Simulation summary

- magnesium pyrosulfate (P2_12_12_1, #19), (010)-oriented surface: DFT (r2SCAN) specific surface energy 0.24 J/m2